Compound	Symmetry	System	Functional	Remark	Result
Se3 Zr1	P2_1/m	Zr-site La (La_Zr), with 12.5% lanthanum	r2SCAN+D3(BJ)	-	density of states within about 0.4 eV of the Fermi level 0.301 states/eV per atom
Al3 B1 N4	-	sheet	HSE06@PBE	-	electron affinity 2.10 eV
FeB-type YPt	-	(1 0 0) slab, t_film = 10.4 Å	revPBE	doubtful: it includes the strain energy of another functional's geometry	surface energy 1.17 J/m²
Hg3S2Se	Cm	(010) surface, 12.6 Å film	GGA-PBEsol	-	ionization potential 5.39 eV
TiZrN2	P4/mmm	(110) surface, 8.8 Å film	r²SCAN	doubtful	work function 2.13 eV
Cd1 S1	P6_3/mmc	(11-20) slab, t_film = 15.3 Å	GGA-PBE	-	mean distance to the nearest neighbour 2.659 Å; distance between the film's outermost nuclei 14.15 Å; shortest distance between two atoms 2.548 Å
O3 Sc2	R3m	(11-20) slab, t_film = 8.5 Å	GGA-PBEsol	-	electron affinity 1.49 eV
monoclinic Ga2O3	-	neutral Ga vacancy (V_Ga) (6-fold site), 30-atom host supercell	GGA-PBEsol	-	net spin moment of the cell 3 μB; largest spin moment on one atom 0.487 μB